Formula & Space group & System & Functional & Nearest-neighbour Pd–C distance, charge state +2 [Å] & Nearest-neighbour Pd–C distance, charge state +1 [Å] & Nearest-neighbour Pd–C distance, charge state 0 [Å] \\
\hline
3C-CSi & F4̄3m, #216 & palladium in an interstitial position & HSE & 1.86 & 1.96 & 2.07 \\